| compound | space group | case | functional | remark | result |
|---|---|---|---|---|---|
| V6Mo3MnCr2 | Cmmm | +1.2% uniaxial strain along [010] | r2SCAN+rVV10 | - | density of states within about 0.4 eV of the Fermi level 0.752 states/eV per atom; energy relative to the unstrained cell 0.740 meV/atom; uniaxial stress, positive in tension 1.657 GPa |
| Ba2SrLa3Ca6 | I4mm | +3% biaxial strain in the (110) plane, other dimensions held | r2SCAN meta-GGA | - | density of states within about 0.4 eV of the Fermi level 1.472 states/eV per atom; energy relative to the unstrained cell 8.474 meV/atom; mean in-plane stress, positive in tension 0.934 GPa |
| fluorite-type PtSn2 | Fm-3m | - | DFT-LDA | doubtful | density of states within about 0.4 eV of the Fermi level 0.434 states/eV per atom |
| Mo3WIr2Cu2 | C222 | - | r2SCAN+SOC | - | density of states within about 0.4 eV of the Fermi level 0.884 states/eV per atom; energy of mixing from W2IrCu and Mo2IrCu in the I4/mmm structure -2.062 meV/atom |
| MoNbS2Se2 | Amm2 | - | r2SCAN+D3(BJ) | - | density of states within about 0.4 eV of the Fermi level 0.466 states/eV per atom |
| In2Ge2ScGaTe6 | C2 | - | r2SCAN meta-GGA | - | density of states within about 0.4 eV of the Fermi level 0.291 states/eV per atom |
| B1 chromium monocarbide | - | - | r2SCAN+rVV10 | - | density of states within about 0.4 eV of the Fermi level 0.559 states/eV per atom; spin polarisation near the Fermi level 75.60 %; largest spin moment on one atom 1.993 μB |
| In5N2PSb2 | Cm | - | r2SCAN meta-GGA | - | density of states within about 0.4 eV of the Fermi level 0.106 states/eV per atom |